Calculated properties

Formula	System	Theory	Remark	Solution energy (taking up hexagonal La2O3 and HF and giving off monoclinic HfO2 and H2O) [eV per La]
slab model of the orthorhombic Pca21 HfO2 (001) surface (free-standing, 6 cation layers)	polar axis c, 1×2 cell, with 2 × (OH⁻ added on the positive face and H⁺ added on the negative face), doped with 1 La for Hf and 1 F for O per 52 Å² cell, dopants in the outermost cation layer at the polarization's negative face	one-shot HSE06 on r2SCAN+rVV10 orbitals and geometries	not checked against measurements	-2.773